Sm3Ru4Ge13 (#223)
functional: DFT-PBEsol
energy to promote an f electron to empty band states (Hubbard-I limit): 5.4 eV

Dy2O2(CN2) (#164)
functional: DFT-PBEsol
energy to promote an f electron to empty band states (Hubbard-I limit): 5.6 eV